We ran PET-OMat-S (machine-learned potential) on ordered Nb$_{0.8}$Ta$_{0.2}$C (#87) and found that its lowest Γ-point phonon frequency excluding acoustic modes (imaginary reported as negative) is 120.3 cm⁻¹.
We ran PBEsol on Ga$_{8}$B$_{4}$AsPSb$_{10}$ (#8) and found that its volume per atom is 23.6 A^3/atom.
We ran r2SCAN+rVV10 on SnH$_{3}$Cl (#36) and found that its effective mass of electrons is 0.51 m_0.
When ordered KTa$_{0.25}$Nb$_{0.75}$N$_{2}$ (#81) is calculated with PBEsol, the strong optical absorption onset E$_{onset}$ at 10 μm⁻¹ is 2.584 eV, the reflectivity at 589 nm is 25.74 %, the refractive index at a wavelength of 589 nm is 3.060, the extinction coefficient at 589 nm is 0.000, the refractive index at a wavelength of 193 nm is 1.947 and the extinction coefficient at 193 nm is 1.429.
When ordered YAs$_{0.125}$P$_{0.375}$Sb$_{0.5}$ (#139) is calculated with WC, the average DOS within approximately ±0.4 eV of the Fermi level is 0.135 states/eV per atom.
When CrNb$_{3}$Zr$_{2}$ (#166) is calculated with LDA (remark: doubtful: it includes the strain energy of another functional's geometry), the ΔE$_{f}$ is 0.09 eV per atom.
We ran r²SCAN on Al$_{2}$Ir (#225) (+2% uniaxial strain parallel to [111]) and found that its volume per atom is 16.8 A^3/atom.
We ran r²SCAN on GaAuPdPt (#99) and found that its B$_{0}$ is 180 GPa.